GLLB-SC run on monoclinic SiSSe in P21/c, #14, ε = +2% along [001], all other strain components zero finished: mean electron mass = 0.82 electron masses
GLLB-SC run on 1T-PtS2, ε_biax = +3% in the (10-10) plane finished: mean electron mass = 0.33 electron masses
HSE06+D3(BJ) run on triclinic C3H6N8 in P-1, #2, ε_biax = +1% in the (001) plane finished: mean electron mass = 3.94 electron masses
r2SCAN+rVV10 run on tetragonal MgGe5O6 in P4mm, #99, at 3 GPa finished: mean electron mass = 0.41 electron masses
HLE16 run on rhombohedral Al3In4Sb7 in R3m, #160, R3m ordering, 29% unlike pairs (remark: doubtful: the gap is so narrow that the bands may be inverted) finished: mean electron mass = 0.02 electron masses
r2SCAN+D3(BJ) run on triclinic CF5NS2 in P-1, #2, (100) plane strained biaxially by +2%, remaining dimensions unchanged (remark: doubtful: two programs disagree under rev-vdW-DF2) finished: mean electron mass = 3.51 electron masses
LMBJ run on rhombohedral Zn3HgS2Se2 in R3m, #160 finished: mean electron mass = 0.20 electron masses
PBEsol run on orthorhombic Ag2SiO3 in P212121, #19, +0.8% [010] uniaxial strain finished: mean electron mass = 0.57 electron masses
rev-vdW-DF2 run on orthorhombic CO2 in Pnma, #62, at 1 GPa finished: mean electron mass = 0.82 electron masses
r2SCAN run on tetragonal ZnBr2 in I-42d, #122 finished: mean electron mass = 0.37 electron masses
r2SCAN run on orthorhombic InLaO3 in Pnma, #62, ε_biax = -1.2% in the (001) plane finished: mean electron mass = 0.48 electron masses
optB88-vdW run on 1T-HfSe2 in P-3m1, #164 finished: mean electron mass = 0.47 electron masses
mBJ run on monoclinic ZrGe3O8 in C2/m, #12 finished: mean electron mass = 0.39 electron masses
PBEsol run on BaSiBr6 in Fm-3m (remark: doubtful) finished: mean electron mass = 0.43 electron masses
optB86b-vdW run on triclinic C10H12As2 in P-1, #2 (remark: doubtful) finished: mean electron mass = 3.24 electron masses
GLLB-SC run on CaIrO3-type Al2O3 in Cmcm, #63 finished: mean electron mass = 0.41 electron masses